## monoclinic hafnium dioxide, barium–tantalum complex (BaHf–TaHf), net magnetization 0 μB (q = -1), 1 μB (q = -2)
DD-r²SCAN + one-dimensional multiphonon theory with HSE06 coupling results
remark: from an extrapolated curve; such values missed their lab check badly, and real capture can be far faster
electron capture cross section by direct multiphonon emission at room temperature for the defect in charge state -1: 3.5e-16 cm²

## monoclinic ZrO2 [P21/c], C on O's site, on the O site with 3 Zr neighbours at a mean 2.09 Å, net spin 2 μB at charge +2 and 1 μB at charge +1, in a metastable form at charge +2
HISS + one-dimensional multiphonon theory with HSE06 coupling results
remark: one charge is never the lowest (negative U); other routes probably dominate; such values missed their lab check badly, and real capture can be far faster
electron capture cross section by direct multiphonon emission at room temperature for the defect in charge state +2: 7.1e-21 cm²

## α-Al2O3 [R-3c], Sc on Al's site, net spin 0 μB at charge 0 and 1 μB at charge -1
HSE06 + one-dimensional multiphonon theory results
remark: such values missed their lab check badly, and real capture can be far faster
electron capture cross section by direct multiphonon emission at room temperature for the defect in charge state 0: 1.4e-15 cm²
electron capture cross section by direct multiphonon emission at 150 K for the defect in charge state 0: 1.7e-15 cm²
electron capture cross section by direct multiphonon emission at 450 K for the defect in charge state 0: 1.5e-15 cm²
electron capture coefficient C_n at room temperature by direct multiphonon capture, initial charge state 0: 2.6e-08 cm³/s
E_σ for electron capture near 300 K, initial charge state q = 0: 0.00 eV